Calculated properties

r2SCAN with HSE06 band edges predicts that Pr replacing Cd in β-NaFeO2-type CdGeN2 (in equilibrium with the phases into which the crystal would decompose) has a defect formation energy at the valence band maximum (q = +1) of -1.37 eV and a defect formation energy at the valence band maximum (q = 0) of 0.88 eV.
r²SCAN gives a neutral Al vacancy defect in Zr3AlC2 MAX phase (P63/mmc, no. 194) (Al-rich) a defect formation enthalpy ΔHf of 2.3 eV.
r2SCAN with HSE06 band edges predicts that P replacing S in corundum-type In2S3 (remark: further charges may be stable) has a (1+/3+) transition level above the valence band of 0.98 eV, a (1+/3+) transition level below the conduction band of 0.41 eV, a (1-/1+) transition level above the valence band of 1.27 eV and a (1-/1+) transition level below the conduction band of 0.12 eV.
r2SCAN+rVV10 gives stannite Cu2HgGeTe4 (I-42m, no. 121) a nearest-neighbour Cu–Te distance of 2.55 Å, a nearest-neighbour Ge–Te distance of 2.63 Å and a nearest-neighbour Hg–Te distance of 2.83 Å.